DFT results

Formula  System  Method  Remark  Result
amorphous HfO2 bearing 6.7 OH groups per square nanometer  Si atom (in C2H6ClSi; bonded to 2 C and Cl, and to O of the surface) of reacted SiMe2Cl2 (split into C2H6ClSi (on O) and Cl (on Hf)), areal coverage of 0.84 per square nanometer  HSE06 ΔSCF on r2SCAN+rVV10 geometries  not checked against measurements; one small patch, and a learned potential made the glass; other products may be lower  core-level Si 2p3/2 binding-energy shift (relative to Si bonded to 2 C and 2 Cl in gaseous SiMe2Cl2) -1.86 eV
clean Al(111)  Si atom (in C3H9Si; bonded to 3 C, and to Al of the surface) of the adsorbed product of the step SiHMe3 → SiMe3* + H*, areal coverage of 0.91 per square nanometer  r2SCAN ΔSCF on r2SCAN+rVV10 geometries  not checked against measurements; the product may have lower forms  core-level Si 2p3/2 binding-energy shift (relative to Si bonded to H and 3 C in gaseous SiHMe3, after adding the adsorbate-free surface's work function) -2.58 eV; initial-state part of the Si 2p3/2 shift (relative to Si bonded to H and 3 C in gaseous SiHMe3, after adding the adsorbate-free surface's work function) 0.24 eV; final-state (screening) part of the Si 2p3/2 shift (relative to Si bonded to H and 3 C in gaseous SiHMe3, after adding the adsorbate-free surface's work function) -2.82 eV